DFT results

stannite-type CuZn$_2$GaS$_4$, +2% uniaxial strain along [001], other dimensions held; r2SCAN; softest optical mode frequency at q = 0 (negative if unstable): 88.08 cm⁻¹; average ε$_∞$: 6.324; n$_∞$ (orientational average): 2.515
ScCu$_4$In$_3$O$_8$ (C2/m), +0.8% biaxial strain in the (001) plane; PBE; largest Sc–ligand distance in the first coordination shell: 2.158 Å; strain component in the direction normal to (001): -0.854 %